First-principles data

ScInN2 (R-3m, No. 166) / r2SCAN / average electron effective mass: 0.72 m_e